Within r²SCAN, Nb impurity at the Σ9 (114)[11̄0] symmetric tilt grain boundary in body-centered cubic Mo (substitutional at a Mo site 2.9 Å from the GB plane, one solute per 0.84 nm²) (remark: this method missed its lab check) is found to have a solute segregation energy, referenced to a substitutional site in bulk Mo (negative values favour segregation) of 0.05 eV.

Within r²SCAN, Al at the coincidence boundary between Mo (110) and 3C-SiC (111) terminated by Si (interfacial solute density of one atom per 0.84 nm², 6:5 surface cells in coincidence at 19.5°, SiC side strained by 2.3% and 0.2%) (remark: not checked against measurements; an idealized interface, with no sites tried inside the SiC) is found to have a segregation energy at the most stable site, relative to a substitutional site in bulk Mo (negative = favorable segregation) of 0.09 eV.